Calculated properties

[r²SCAN] a-SiLaYON (21.7 at.% Si, 12.2 at.% La, 4.2 at.% Y, 50.2 at.% O and 11.8 at.% N) (remark: a learned potential made the glass): dielectric constant κ (static) = 13.1
[r²SCAN] amorphous titanium lanthanum niobium oxide (La/(Ti+La+Nb) = 0.27, Nb/(Ti+La+Nb) = 0.22) (remark: a learned potential made the glass): dielectric constant κ (static) = 25.9
[r²SCAN] amorphous hafnium scandium oxide (Sc/(Hf+Sc) = 0.46) (remark: a learned potential made the glass): dielectric constant κ (static) = 19.7
[r²SCAN] amorphous aluminum boron silicon oxide (B/(Al+B+Si) = 0.24, Si/(Al+B+Si) = 0.1) (remark: a learned potential made the glass): dielectric constant κ (static) = 7.74
[r²SCAN] amorphous Si83Zr17 oxide (remark: a learned potential made the glass): dielectric constant κ (static) = 5.14
[r²SCAN] amorphous Si74Mg26 oxynitride with 45% N (remark: a learned potential made the glass): dielectric constant κ (static) = 7.99
[r²SCAN] a-Si:H (28 at.% H, 2.260 g/cc) (remark: a learned potential made the glass): dielectric constant κ (static) = 15.1
[r²SCAN] amorphous silicon germanium barium oxide (Ge/(Si+Ge+Ba) = 0.34, Ba/(Si+Ge+Ba) = 0.06) (remark: a learned potential made the glass): dielectric constant κ (static) = 5.27
[r²SCAN] a-SiAlCaON (31.3 at.% Si, 7.9 at.% Al, 2.5 at.% Ca, 20.4 at.% O and 37.8 at.% N) (remark: a learned potential made the glass): dielectric constant κ (static) = 8.39
[r²SCAN] a-Si:H (24 at.% H, 2.107 g/cc) (remark: a learned potential made the glass): dielectric constant κ (static) = 14.2
[r²SCAN] amorphous silicon lanthanum oxide (La/(Si+La) = 0.27) (remark: a learned potential made the glass): dielectric constant κ (static) = 8.85
[r²SCAN] amorphous aluminum silicon lanthanum oxide (Si/(Al+Si+La) = 0.32, La/(Al+Si+La) = 0.26) (remark: a learned potential made the glass): dielectric constant κ (static) = 11.9
[r²SCAN] amorphous Zr40Y25Sr23Hf12 oxide (remark: a learned potential made the glass): dielectric constant κ (static) = 19.6
[r²SCAN] amorphous Zr76Si15Sr9 oxide (remark: a learned potential made the glass): dielectric constant κ (static) = 20.5
[r²SCAN] a-Si-N-H-O (25 at.% N, 17 at.% H and 8 at.% O, balance Si, 2.467 g/cc) (remark: a learned potential made the glass): dielectric constant κ (static) = 9.45
[r²SCAN] amorphous Al43Hf41Sc11Ta5 oxide (remark: a learned potential made the glass): dielectric constant κ (static) = 15.7
[r²SCAN] amorphous Sb29S71 (remark: a learned potential made the glass): dielectric constant κ (static) = 15.6
[r²SCAN] amorphous yttrium aluminum hafnium oxide (Al/(Y+Al+Hf) = 0.36, Hf/(Y+Al+Hf) = 0.27) (remark: a learned potential made the glass): dielectric constant κ (static) = 13.7
[r²SCAN] a-SiAlON (23.9 at.% Si, 16 at.% Al, 36.7 at.% O and 23.4 at.% N) (remark: a learned potential made the glass): dielectric constant κ (static) = 7.14
[r²SCAN] a-SiZrAlON (26.8 at.% Si, 8.9 at.% Zr, 4.9 at.% Al, 20.2 at.% O and 39.2 at.% N) (remark: a learned potential made the glass): dielectric constant κ (static) = 12.1
[r²SCAN] amorphous aluminum hafnium titanium oxide (Hf/(Al+Hf+Ti) = 0.33, Ti/(Al+Hf+Ti) = 0.28) (remark: a learned potential made the glass): dielectric constant κ (static) = 16.8
[r²SCAN] amorphous Ge24Te40Se36 (remark: a learned potential made the glass): dielectric constant κ (static) = 15.9
[r²SCAN] a-Se-Ge-As (24 at.% Ge and 14 at.% As, balance Se) (remark: a learned potential made the glass): dielectric constant κ (static) = 9.54
[r²SCAN] amorphous Hf56Zr39Al5 oxide (remark: a learned potential made the glass): dielectric constant κ (static) = 19.8
[r²SCAN] amorphous indium hafnium gallium oxide (Hf/(In+Hf+Ga) = 0.2, Ga/(In+Hf+Ga) = 0.05) (remark: a learned potential made the glass): dielectric constant κ (static) = 16.2
[r²SCAN] a-Ge-Te-As (31 at.% Te and 26 at.% As, balance Ge) (remark: a learned potential made the glass): dielectric constant κ (static) = 28.4
[r²SCAN] a-HfZrAlON (17 at.% Hf, 11 at.% Zr, 7.4 at.% Al, 60.1 at.% O and 4.5 at.% N) (remark: a learned potential made the glass): dielectric constant κ (static) = 19.0
[r²SCAN] amorphous tantalum barium niobium oxide (Ba/(Ta+Ba+Nb) = 0.32, Nb/(Ta+Ba+Nb) = 0.09) (remark: a learned potential made the glass): dielectric constant κ (static) = 15.2
[r²SCAN] a-AlSiON (40.7 at.% Al, 3.1 at.% Si, 34.3 at.% O and 21.9 at.% N) (remark: a learned potential made the glass): dielectric constant κ (static) = 8.86
[r²SCAN] amorphous titanium hafnium tungsten tantalum oxide (Hf/(Ti+Hf+W+Ta) = 0.31, W/(Ti+Hf+W+Ta) = 0.15, Ta/(Ti+Hf+W+Ta) = 0.09) (remark: a learned potential made the glass): dielectric constant κ (static) = 20.2
[r²SCAN] amorphous hafnium aluminum oxide (Al/(Hf+Al) = 0.47) (remark: a learned potential made the glass): dielectric constant κ (static) = 15.0
[r²SCAN] a-Ge-Se-Te (28 at.% Se and 23 at.% Te, balance Ge) (remark: a learned potential made the glass): dielectric constant κ (static) = 25.1